Simulation summary

Crystal & Symmetry & System & Method & Remark & Result \\
\hline
SrCa2Mg6N6 & P-31m & - & LMBJ & doubtful & CBM effective mass 0.67 mₑ \\
In3Se2S2 & C2/m, No. 12 & ε_biax = -4.5% in the (001) plane, all other strains zero & DFT-r2SCAN & without LO-TO splitting & maximum zone-center phonon frequency (no LO-TO splitting) 270 cm^-1 \\
ScMnFe4 & F-43m, No. 216 & - & GAM & - & net magnetic moment μ 2.2 μ_B/atom \\
ordered In0.75Al0.25P0.25As0.75 & Pmm2, No. 25 & 2 GPa & DFT-HSE06 & - & volume 25 Å^3/atom \\
ordered Sc0.25Ga0.5Al0.25N & P-4m2, No. 115 & -1% (110) biaxial strain & PBEsol on HSE06 bands+SOC & - & orientation-averaged electron mobility at 300 K 691.3 cm²/(V s); electron mobility μ_n (avg. in strained plane, T = 300 K) 643.6 cm²/(V s); cross-plane electron mobility (normal to the strained plane, 300 K) 786.8 cm²/(V s); hole mobility μ_h at 300 K (averaged over directions) 86.48 cm²/(V s); μ_h (strain-plane average, 300 K) 90.33 cm²/(V s); 300 K hole mobility in the direction normal to the strained plane 78.78 cm²/(V s) \\
ordered Mg0.25Zn0.75GeAs2 & P1, No. 1 & - & DFT-PBEsol & without LO-TO splitting & maximum zone-center phonon frequency (no LO-TO splitting) 310 cm^-1 \\
Pd4CuSi3 & P4/mmm, No. 123 & - & DFT-r2SCAN & - & density 8.687 g/cm³; ⟨d_NN⟩ 2.550 angstrom; lattice parameter a 3.040 angstrom; c 11.86 angstrom; mean first-shell distance at the Si site 2.736 angstrom \\
AuAg4 & Immm, No. 71 & - & DFT-HSE06 & without LO-TO splitting & maximum zone-center phonon frequency (no LO-TO splitting) 146 cm^-1 \\
Li3AgGe2O6 & P21 & - & DFT-HSE06 & - & calculated VBM–CBM gap 3.0 eV \\
ScMnNiPt & F-43m, No. 216 & fixed ScMnRhPt cell & HISS & without LO-TO splitting & maximum zone-center phonon frequency (no LO-TO splitting) 268 cm^-1 \\
barium tritelluride (BaTe3) & Cmcm, No. 63 & - & DFT (LDA) & - & formation enthalpy -0.8 eV per atom \\
AlGa4NPAs3 & Cm, No. 8 & - & DFT-r2SCAN & - & harmonic average of the effective mass of holes over crystal directions 0.327 mₑ; ω_max(Γ) of the simulation cell 572.9 cm^-1; energy relative to the composition-weighted average of Ga5NPAs3 and Al5NPAs3 in their Cm forms 28.96 meV per atom \\